DFT results

the aqueous-phase reaction SiF$_{3}$-Si(GeH$_{3}$)$_{3}$ + H2O (Si–Si cleavage, SiGe cluster model) (3 further explicit waters, in pure water, associative path) was studied in PBE0-D3(BJ)/SMD//B3LYP-D4 (remark: this method missed its lab check), where its Gibbs energy barrier at 25 °C (largest rise from the reactants or any minimum reached first) equals 77.9 kJ/mol and its log10 of the Eyring rate per bond in s⁻¹ (25 °C, in pure water) equals -0.9.
Within HISS, a Ge-on-P substitution (Ge$_{P}$) in zinc-blende InP in F-43m (net spin 1 μB at charge 0 and 0 μB at charge -1) (remark: such barriers missed their lab check, and real ones can be far lower) is found to have a classical capture barrier from the configuration-coordinate curves (electron capture at charge 0) of 0.55 eV.
Within LC-ωPBE, a Ge dangling bond with three Ge back-bonds in the near-interface region of Ge(001) covered by GeO$_{2}$ (1.5 Å into the Ge from interface 2, total charge 0, reaction: Ge• + H2O → Ge-OH + H) (remark: one path at one site in one model; more than one step, with one saddle converged; not checked against measurements) is found to have an energy of the transition state relative to the neutral dangling bond alone and H2O in the gas of 1.53 eV.
Within LAK on r2SCAN geometries, an In atom (bonded to 6 O; 3.37 Å from the defect) at an O vacancy (charge +2; the missing O was bonded to 3 In; nearest metals In at 2.2 Å, In at 2.4 Å, In at 2.6 Å, In at 3.0 Å and In at 3.4 Å) in am-In$_{2}$O$_{3}$ (remark: such values missed their lab check, which had only other elements; a learned potential made the glass) is found to have a quadrupole coupling C_Q of ¹¹⁵In of 148 MHz.
A La–vacancy defect pair (La$_{Zr}$–V$_{O}$) in ordered Hf$_{0.5}$Zr$_{0.5}$O$_{2}$ in Pc (polar orthorhombic phase, Hf and Zr in alternate (001) planes, charge -3, on the O site with 2 Zr at 2.04 to 2.16 Å and 1 Hf at 2.13 Å, atom: O with 2 Hf at 2.09 to 2.21 Å, 1 Zr at 2.16 Å and 1 La at 2.53 Å, 2.5 Å from the defect) was studied in r2SCAN ΔSCF (remark: such values missed their lab check), where its core-level O 1s binding-energy shift (relative to the same site in the perfect crystal) equals -0.75 eV, its core-level O 1s binding-energy shift (relative to the mean over O's sites in the perfect crystal) equals -0.53 eV, its initial-state part of the O 1s shift (relative to the same site in the perfect crystal) equals -0.72 eV and its final-state (screening) part of the O 1s shift (relative to the same site in the perfect crystal) equals -0.03 eV.
a shorted capacitor of tetragonal (P4mm) BaTiO3 (001) on SrO-ended SrRuO3(001) and under Au(001) (17 cation planes thick, ending in TiO2, cubic perovskite SrRuO3 and fcc Au strained to fit the film, abrupt single-domain model, polarized away from the top interface, planes counted from the interface that the polarization points away from) was studied in r2SCAN+rVV10 (remark: not checked against measurements), where its mean cation Bader charge in cation plane 13 equals 2.30 e, its mean cation Bader charge in cation plane 14 equals 1.56 e, its mean cation Bader charge in cation plane 15 equals 2.30 e, its mean cation Bader charge in cation plane 16 equals 1.56 e and its mean cation Bader charge in cation plane 17 equals 2.29 e.
An O atom (bonded to 2 W at 2.19 to 2.20 Å and 2 Hf at 2.23 to 2.25 Å; 2.6 Å from the defect's centre; 1.6 Å into the orthorhombic Hf0.5Zr0.5O2 from the electrode's outer plane that the polarization points away from) at an O vacancy (1.4 Å outside the electrode's outer plane that the polarization points away from) in a stack of orthorhombic Hf$_{0.5}$Zr$_{0.5}$O$_{2}$ MIM structure (W(001) electrodes, O excess of 6.0 atoms/nm²) was studied in r2SCAN ΔSCF (remark: atoms' shifts narrowly missed their lab check; one small model of the interface; the stack has a lower, rebuilt form; atoms move off their sites; the defect has rebonded away from its first site; the oxide's binding energies are probably too high), where its core-level O 1s binding energy (from the Fermi level, calibrated to one measured line) equals 530.40 eV.
Within HSE06 ΔSCF, a Si atom (bonded to 3 Si at 2.35 to 2.49 Å; 2.1 Å from the defect's centre; 0.6 Å into the Si from the interface) at a Si vacancy (charge 0; 2.0 Å into the Si from the interface) in a stack of pseudomorphic Si$_{0.5}$Ge$_{0.5}$ layer on the Si(001) substrate (remark: atoms' shifts narrowly missed their lab check; one small model of the interface; the frozen core made Si's shifts 12% too large in test molecules; includes this model's interface dipole) is found to have a core-level Si 2p binding-energy shift (relative to the mean line inside the Si0.5Ge0.5 without the defect) of -0.08 eV.
An O atom (bonded to 1 Ga and 2 Zn; 3.79 Å from the defect) at an O vacancy holding two H (charge 0; as two H on metals; the missing O was bonded to 2 Ga and 1 Zn; nearest metals Zn at 1.7 Å, Ga at 2.3 Å, Ga at 2.3 Å, Zn at 3.4 Å and Ga at 3.4 Å) in amorphous Ga-Zn oxide (Ga:Zn = 1:2) was studied in HSE06 on r2SCAN geometries (remark: such values missed their lab check; a learned potential made the glass), where its quadrupole coupling C_Q of ¹⁷O equals 4.53 MHz.
Within rev-vdW-DF2, the band of the rock of CH3 bonded to N (the lower in wavenumber of 2 such; one mode per cell) at the reacting site after the step (O)2Hf(NEtMe)2* + H2O → (O)2Hf(NEtMe)(OH)* + HNEtMe (earlier: Hf(NEtMe)4 binds at O-H and loses NEtMe as HNEtMe, then the grafted group loses NEtMe as HNEtMe to another O-H) on amorphous SiO$_{2}$ with 4.1 OH/nm² (1.5 nm² cell) (remark: not checked against measurements; one small patch, and a learned potential made the glass; the product may have lower forms) is found to have an infrared intensity (per cell, field normal to the surface) of 0.9 km/mol.
Within rev-vdW-DF2, the reaction Ru(acac)2(CO)2(g) + 11/6 SiH3Cl(g) → RuSi(s) + 1/6 SiHCl3(g) + 2 CH3CHO(g) + 4/3 CH3CCH(g) + 2/3 SiCl2(g) + 4 CO(g) + 3 H2(g) (acac: acetylacetonate) (remark: this method missed its lab check, putting depositions too far uphill) is found to have an electronic reaction energy of 7.60 eV, a reaction free energy with each gas at 1 bar (200 °C) of 0.80 eV, a reaction free energy with each gas at 1 bar (300 °C) of -0.45 eV and a reaction free energy with each gas at 1 bar (400 °C) of -1.70 eV.
the gas-phase protolysis Ni(CH2CHCH2)Cp + PH3 → Ni(PH2)Cp + CH3CHCH2 was studied in PBE0-D3(BJ)//ωB97X-D3(BJ) (remark: the same calculation in ωB97M-V missed its lab check on activation energies), where its activation enthalpy at 298 K (from separated reactants, singlet path) equals 48.5 kJ/mol.
Within PBE0-D3(BJ) on r2SCAN+rVV10 geometries, the reaction La-O + HCl → La-Cl + H-O of one molecule with one La-O bond in amorphous La2O3 (at one 2.78 Å bond picked for a low transition state and for a low product, with the attacked La bonded to 7 O, and the leaving O to 4 La at angles of 83°, 103° and 163° to the bond) (remark: the same calculation in r2SCAN+rVV10 missed its lab check on reaction energies; a learned potential made the glass; other bonds change too; the search is unsure in glasses with a metal; the molecule falls apart with no barrier; counted from a lower form of the glass) is found to have a reaction energy (from the free gas and the empty glass, negative if favourable) of -3.06 eV.
Within PBEsol ΔSCF on r2SCAN+rVV10 geometries, a Cl atom (bonded to Si and Co of the surface) of reacted GaCl3 (split into Cl2Ga (on Co and Si) and Cl (on Co and Si)) on clean CoSi$_{2}$(111) surface with Si–Co–Si trilayer termination (coverage 0.91 per nm²) (remark: its lab check passed, but had no case like this; other products may be lower) is found to have a core-level Cl 2p3/2 binding energy (from the Fermi level, calibrated to one measured line) of 198.86 eV.
La on Hf's site next to interstitial H in HfSiO4 in I41/amd (charge +2, spin 1, about C1 symmetry, nucleus: Si with 4 O at 1.60 to 1.65 Å, 1.65 Å from the atom with the most spin) was studied in DD-PBE0 on HSE06 geometries (remark: the defect's images may have set the spin's place), where its net spin on the atom (in its Voronoi cell) equals -0.008 electrons.
Within optB86b-vdW, a stack of two antiparallel CdBr$_{2}$ monolayers slipping from the AbC AcB to the AbC BaC stacking sequence (sites lettered from the bottom, anions in capitals) (remark: the same calculation in r2SCAN+rVV10 missed its lab check; sensitive to the choice of valence shells) is found to have a width of a shear domain wall (Frenkel-Kontorova model) of 2.80 nm.